Computed values

* amorphous SiO$_{2}$ surface bearing 4.1 OH groups per nm², reaction O-H* + Ru(chd)(CO)3 → O-Ru(CO)3(chd·H)* (Ru(chd)(CO)3 = tricarbonyl(1,3-cyclohexadiene)ruthenium), 10 Pa gas pressure, 1.45 nm² cell: transition-state theory on ωB97M-V//r2SCAN+rVV10 (remark: r2SCAN+rVV10 missed its lab check on sticking probabilities; an approximate top, which may be no true saddle; one patch of a glass that a learned potential made; the product can fall back, so it assumes a further step that takes 1 s; the slab has a lower form) log10(net TOF / s⁻¹) at 150 °C, without competing reactions -7.9, log10(net TOF / s⁻¹) at 250 °C, without competing reactions -9.3, log10(net TOF / s⁻¹) at 350 °C, without competing reactions -10.3, log10(net TOF / s⁻¹) at 450 °C, without competing reactions -11.0